* the reaction cyclo[C(CH(CH2)2)CHCC(CH3)(O)CHCH]* → cyclo[C(CH(CH2)2)CCHC(CH3)(O)CCH]* + H* on Ru(10-15): rev-vdW-DF2 C-H separation at the saddle point for the dissociating bond 1.62 Å, magnitude of the imaginary vibrational wavenumber at the saddle point, slab kept rigid 938 cm^-1, q_ads(TS), net Bader charge -1.64 e, zero-point energy correction to the forward activation energy -0.17 eV